First-principles data

Formula, Space group, Theory, Onset of direct absorption at 1 per μm [eV], Calculated onset above band gap [eV], Onset of direct absorption at 10 per μm [eV], Direct absorption at 589 nm [per μm], Efficiency of an ideal solar cell 0.5 μm thick by direct absorption [%]
C6H5BrN2O, "P21/c, no. 14", r²SCAN+rVV10 shifted to the HSE06 gap, 4.34, 0.01, 4.60, 0.00, 0.0
C9H9BrN2O4, "P-1, no. 2", r²SCAN+rVV10 shifted to the HSE06 gap, 3.43, 0.07, 4.05, 0.00, 1.5
BaHgSiS4, "Ama2, no. 40", r²SCAN+rVV10 shifted to the HSE06 gap, 3.54, 0.35, 3.69, 0.00, 1.1
KAg(NO3)2, "P21/c, no. 14", r²SCAN shifted to the HSE06 gap, 4.40, 0.15, 4.71, 0.00, 0.0
C15H17NO4, "P-1, no. 2", r²SCAN+rVV10 shifted to the HSE06 gap, 4.02, 0.11, 4.35, 0.00, 0.0
Zn3Fe2Al4O12, "C2/m, no. 12", r²SCAN+U shifted to the HSE06 gap, 3.55, 0.07, 4.71, 0.00, 1.0
Sr2SiO3Cl2, "I4/m, no. 87", r²SCAN shifted to the HSE06 gap, 6.89, 0.20, 7.83, 0.00, 0.0
MgNiP4O12, "C2/c, no. 15", r²SCAN+U shifted to the HSE06 gap, 6.11, 0.01, 9.26, 0.00, 0.0
BaTi3Nb4O17, "Cmcm, no. 63", r²SCAN shifted to the HSE06 gap, 4.25, 0.41, 4.56, 0.00, 0.0
KNa2P3O9, "P-1, no. 2", r²SCAN shifted to the HSE06 gap, 8.06, 0.90, 9.07, 0.00, 0.0
C16H12I2, R-3m, r²SCAN+rVV10 shifted to the HSE06 gap, 4.59, 0.43, 4.69, 0.00, 0.0
ordered Sr2.5Ca0.5AlO4F, "Fmm2, no. 42", r²SCAN shifted to the HSE06 gap, 6.45, 0.45, 7.17, 0.00, 0.0
Na4CdTeO6, "C2, no. 5", r²SCAN shifted to the HSE06 gap, 4.45, 0.82, 4.92, 0.00, 0.1
CuTi2O2(PO4)2, P21/c, r²SCAN shifted to the HSE06 gap, 4.73, 0.76, 5.65, 0.00, 0.0
C2H2CdIN3S, "Pbcn, no. 60", r²SCAN+rVV10 shifted to the HSE06 gap, 4.46, 0.02, 4.53, 0.00, 0.0
Rb2PbZnCl6, "R-3, no. 148", r²SCAN+rVV10 shifted to the HSE06 gap, 4.51, 0.71, 4.52, 0.00, 0.0